a-InGaZnO<sub>4</sub> (low density, 4.75 g/cc), Zn atom (bonded to 3 O; to 4 O without the defect; 3.26 Å from the defect) at an O vacancy holding two H (charge +2; as one H on metal and a hydroxyl; the missing O was bonded to 2 In and 1 Zn; nearest metals In at 2.0 Å, Zn at 2.5 Å, Zn at 2.8 Å, Zn at 3.7 Å and Ga at 4.0 Å) / HSE06 on r²SCAN geometries (remark: such values missed their lab check; a learned potential made the glass; includes a lasting rearrangement of the glass) / ⁶⁷Zn quadrupole coupling constant (C_Q) 51.3 MHz